Computed values

MnAuBr4 (P-1) / r²SCAN+U+rVV10 shifted to the HSE06 gap / refractive index at long wavelengths: 2.69 / electronic permittivity: 7.49 / refractive index at 589 nm: 2.37 / birefringence at long wavelengths: 1.197 / birefringence at 589 nm: 0.449 / onset of direct absorption at 1 per μm: 1.09 eV
Na3Ir2O6 (R-3) / r²SCAN shifted to the HSE06 gap / refractive index at long wavelengths: 3.25 / refractive index at 589 nm: 1.82
Cs2Hg2NiBr8 (C2/m) / r²SCAN+U+rVV10 shifted to the HSE06 gap / refractive index at long wavelengths: 1.92 / electronic permittivity: 3.70 / refractive index at 589 nm: 1.98 / birefringence at long wavelengths: 0.212 / birefringence at 589 nm: 0.239 / Abbe number: 19
CeCoF6 (R-3m) / r²SCAN+U shifted to the HSE06 gap / refractive index at long wavelengths: 1.61 / electronic permittivity: 2.59 / refractive index at 589 nm: 1.86 / onset of direct absorption at 1 per μm: 2.24 eV / theoretical onset above band gap: 0.17 eV / onset of direct absorption at 10 per μm: 2.28 eV
NaMn5S8 (P1) / r²SCAN shifted to the HSE06 gap / refractive index at long wavelengths: 3.43 / electronic permittivity: 11.8 / refractive index at 589 nm: 3.25 / birefringence at long wavelengths: 0.304 / birefringence at 589 nm: 1.392 / onset of direct absorption at 1 per μm: 1.01 eV
Rb8Br4Cl3 (C2/m) / r²SCAN+rVV10 shifted to the HSE06 gap / refractive index at long wavelengths: 1.81 / electronic permittivity: 3.26 / refractive index at 589 nm: 1.39 / birefringence at long wavelengths: 0.052 / birefringence at 589 nm: 0.249 / onset of direct absorption at 1 per μm: 0.89 eV
PrCrO4 (I4_1/amd) / r²SCAN+U shifted to the HSE06 gap / refractive index at long wavelengths: 2.02 / electronic permittivity: 4.08 / refractive index at 589 nm: 2.09 / birefringence at long wavelengths: 0.136 / birefringence at 589 nm: 0.122 / onset of direct absorption at 1 per μm: 2.35 eV
Cs6Br3Cl2 (C2/m) / r²SCAN+rVV10 shifted to the HSE06 gap / refractive index at long wavelengths: 1.91 / electronic permittivity: 3.67 / refractive index at 589 nm: 1.24 / birefringence at long wavelengths: 0.033 / birefringence at 589 nm: 0.134 / onset of direct absorption at 1 per μm: 0.86 eV
K3BiF7 (Cm) / r²SCAN shifted to the HSE06 gap / refractive index at long wavelengths: 1.59 / electronic permittivity: 2.54 / refractive index at 589 nm: 1.48 / birefringence at long wavelengths: 0.078 / birefringence at 589 nm: 0.010 / onset of direct absorption at 1 per μm: 1.51 eV
Tl3Ce3NpSe8 (R-3m) / r²SCAN+rVV10 shifted to the HSE06 gap / refractive index at long wavelengths: 2.48 / electronic permittivity: 6.14 / refractive index at 589 nm: 2.47 / birefringence at long wavelengths: 0.129 / birefringence at 589 nm: 0.051 / onset of direct absorption at 1 per μm: 1.66 eV
Rb2MgCrF6 (I4/mmm) / r²SCAN+U shifted to the HSE06 gap / refractive index at long wavelengths: 1.47 / electronic permittivity: 2.16 / refractive index at 589 nm: 1.48 / birefringence at long wavelengths: 0.005 / birefringence at 589 nm: 0.004 / Abbe number: 100
Li3PuCl8 (R-3m) / r²SCAN+rVV10 shifted to the HSE06 gap / refractive index at long wavelengths: 2.04 / electronic permittivity: 4.16 / refractive index at 589 nm: 1.64 / birefringence at long wavelengths: 0.043 / birefringence at 589 nm: 0.246 / onset of direct absorption at 1 per μm: 1.12 eV
Fe2(O2)F5 (Imma) / r²SCAN+U shifted to the HSE06 gap / refractive index at long wavelengths: 2.47 / refractive index at 589 nm: 1.17